First-principles data

Crystal  Symmetry  Case  Functional  Result
PdPt4MgSb  P4/mmm  -  MS-PBEl  electronic density of states near the Fermi level (within about 0.4 eV) 0.443 states/eV per atom
BiRhBaO6 (11-20)  P312  t_film = 10.8 Å  HSE06  calculated band gap 1.37 eV
TiPd2O6  P-31m  -  GW (G0W0 from r2SCAN)  calculated band gap 1.77 eV
Sn2HfSiO8 (001)  Immm  t_film = 10.0 Å  r2SCAN+D3(BJ)  surface energy 1.43 J/m^2